* bare Si(001)-2×1, band of the antisymmetric N-H stretch of NH2 bonded to Si (one mode per cell) at the reacting site after the step NH3(g) → NH2* + H* (at the two atoms of one dimer (bare Si and bare Si)), 2.4 nm² surface cell: rev-vdW-DF2 (remark: the product may have lower forms) harmonic wavenumber 3501 cm-1
* low quartz (SiO$_{2}$), nitrogen at the oxygen position next to carbon at the silicon position, charge -1, C1 symmetry, local vibrational mode: the highest of 4, shared by the defect's C and N: r2SCAN (remark: its lab check passed, but had no case like this; the structure may be metastable in r2SCAN) harmonic wavenumber 1450 cm-1, harmonic wavenumber (¹⁵N in place of ¹⁴N at the defect's N) 1422 cm-1, harmonic wavenumber (¹³C in place of ¹²C at the defect's C) 1434 cm-1